Simulation summary

- amorphous indium gallium zinc oxide with an atomic ratio of In:Ga:Zn = 2:1:3, Ga atom (with a share of the trapped electrons; neighbours O at 1.85, 1.95 and 1.98 Å; nearest metal In at 2.66 Å; 2.41 Å from the defect) at interstitial H (charge -1; as a hydroxyl; nearest metals Zn at 2.4 Å, Ga at 2.4 Å, In at 2.6 Å, In at 2.8 Å and Zn at 3.0 Å): r2SCAN (remark: not checked against measurements; a learned potential made the glass; metals trap two of the electrons, and in HSE06 such forms are almost never as stable as charge +1; without the cell's charged background, about 0.2 eV higher per unit of positive charge; with the core hole its sign may differ) initial-state contribution to the Ga 1s binding energy shift from the average over Ga atoms in the defect-free film 0.26 eV, Ga 1s binding energy shift in the initial-state approximation, relative to the same atom without the defect 0.21 eV
- alpha-quartz silica (P3$_{2}$21, #154), interstitial Cu neighboring a Sn-for-Si substitution, charge 0, spin 1/2, about C1 symmetry, nucleus: O with 1 Si at 1.61 Å, 1 Cu at 1.97 Å and 1 Sn at 2.10 Å, 2.1 Å from the atom with the most spin: HSE06 (remark: this charge is never the stable one; the sign means little, as η is near 1) quadrupolar coupling constant χ of oxygen-17 -4.19 MHz, quadrupolar asymmetry parameter η$_{Q}$ 0.96
- fourth transition state in the aqueous cleavage of the Y-O bond of YF2(H2O)-OY(OH)2(H2O) (a cluster model of Y2O3) by H2O2 (keeping its O-O bond), 3 further explicit waters, etchant at 1 mol/L, a path on which the metal first binds the new group; at this point: Y-O breaks: B3LYP-D4/C-PCM distance between the central Y and the leaving O 3.014 angstrom, absolute value of the imaginary frequency 97 cm^-1
- V2AlC (P63/mmc), Re migration by the vacancy mechanism, on Al's site, paired with a vacancy of Al: PBEsol on r²SCAN geometries (remark: the same calculation in r2SCAN missed its lab check; diffusion in real samples may be far faster) activation energy of diffusion with equilibrium vacancies, referenced to bulk Al 4.39 eV
- adsorbate-free (111) surface of CoSi$_{2}$ with Si/Co/Si as its top three atomic layers, Br atom (bonded to Ti, and to Si and Co of the surface; one of 2 alike) of intact adsorbed TiBr4, 0.91 nm⁻² coverage: PBEsol ΔSCF on r²SCAN+rVV10 geometries (remark: its lab check passed, but had no case like this; partly dissociated, with a bond stretched by over 18%; at best metastable, as a reacted form is lower) Br 3d5/2 binding energy (referenced to the Fermi level, calibrated to one measured line) 69.25 eV
- HfZrO$_{4}$ (HZO) (Pc, #7), W-for-Hf substitution neighboring a Sr-for-Hf substitution, polar orthorhombic phase, Hf and Zr in alternate (001) planes, charge +1, spin 1/2, about C1 symmetry, nucleus: Zr with 7 O at 2.03 to 2.29 Å, 4.02 Å from the atom with the most spin: DD-PBE0 on HSE06 geometries (remark: this charge is never the stable one; the isotropic part lacks core polarization) ⁹¹Zr dipolar hyperfine term T (A∥ = a$_{iso}$ + 2T) -5.19 MHz
- amorphous phase of CaMgSi$_{2}$O$_{6}$, reaction Ca-O + HF → Ca-F + H-O of one molecule with one Ca-O bond, at the TS of a representative 2.43 Å Ca–O bond, attacked Ca with 7 O neighbours, leaving O with 1 Si and 3 Ca at 105°, 110°, 117° to the bond: r²SCAN+rVV10 (remark: a learned potential made the glass; other bonds change too) imaginary frequency (rest of the glass fixed) 209 cm^-1, separation between the Ca under attack and the departing O 2.54 angstrom, distance between the attacked Ca and the F of the molecule 2.89 angstrom, distance of the transferred hydrogen atom from the molecule's fluorine atom 0.97 angstrom, r(leaving O···transferred H) 1.68 angstrom
- (V_N + 2H) defect near the interface of Si$_{3}$N$_{4}$ with the Si(001) substrate, 2.1 angstroms inside the Si$_{3}$N$_{4}$ (amorphous) from interface 1: HSE06 (remark: one site in one model; one charge is only metastable; the passivant doesn't stay bonded at the defect; the defect moves or rebonds away from this site; this method missed its lab check) ε(+3/+2) − E$_{VBM}$, Si 1.48 eV